CaHg(O2)2 [P21/c] | r²SCAN with independent particles and G0W0's gap, at long wavelengths | long-wavelength birefringence in the independent-particle approximation: 0.034 | n(0) (IPA): 2.00
tetragonal Na2BaS4 [#140] | r²SCAN+rVV10 with independent particles and HSE06's gap, at long wavelengths | long-wavelength birefringence in the independent-particle approximation: 0.195 | n(0) (IPA): 2.05
tetragonal LaZn2NbN4 [#121] | r²SCAN with independent particles and HSE06's gap, at long wavelengths | long-wavelength birefringence in the independent-particle approximation: 0.101 | n(0) (IPA): 2.66
orthorhombic GaSe (gallium selenide) [#58] | r²SCAN with independent particles and HSE06's gap, at long wavelengths | long-wavelength birefringence in the independent-particle approximation: 0.520 | n(0) (IPA): 3.14; vs measured: GaSe (P-6m2): size of the birefringence 0.34; GaSe (phase not stated): refractive index 2.75 (single crystal, at 1547 nm)
Ga2Te5 [C2/m] | an independent-particle absorption spectrum (r²SCAN+rVV10, shifted to HSE06's gap) | long-wavelength birefringence in the independent-particle approximation: 0.913 | spread of the absorption onset energy E_onset between polarisations: 0.28 eV | n(0) (IPA): 3.58 | independent-particle electronic dielectric constant: 12.81 | theoretical maximum solar cell efficiency for a film 50 nm thick: 9.1 % | calculated optical absorption edge minus bandgap: 0.44 eV
tetragonal HgCdTe2 [#115] | r²SCAN+rVV10 with independent particles and HSE06's gap, at long wavelengths | long-wavelength birefringence in the independent-particle approximation: 0.015 | n(0) (IPA): 3.10
CsYP2Se6 [P312] | an independent-particle absorption spectrum (r²SCAN+rVV10, shifted to HSE06's gap) | long-wavelength birefringence in the independent-particle approximation: 0.238 | spread of the absorption onset energy E_onset between polarisations: 0.00 eV | n(0) (IPA): 2.22 | independent-particle electronic dielectric constant: 4.92 | calculated optical absorption edge minus bandgap: 0.28 eV
orthorhombic Ti2O3 (titanium(III) oxide) [#61] | r²SCAN+U with independent particles and r²SCAN+U's gap, at long wavelengths | long-wavelength birefringence in the independent-particle approximation: 0.134 | n(0) (IPA): 2.61
monoclinic Cr3Rh2O12 [#14] | r²SCAN+U with independent particles and r²SCAN+U's gap, at long wavelengths | long-wavelength birefringence in the independent-particle approximation: 0.117 | n(0) (IPA): 3.15
monoclinic TaW12ReS28 [#6] | r²SCAN with independent particles and HSE06's gap, at long wavelengths | long-wavelength birefringence in the independent-particle approximation: 0.639 | n(0) (IPA): 3.28